At the r2SCAN+rVV10 with HSE06 band edges level, SnS2 on Mo0.75W0.25S2 (remark: this method failed a lab check: barrier for holes) shows a band offset VBM(bottom layer) − VBM(top layer) of 1.231 eV.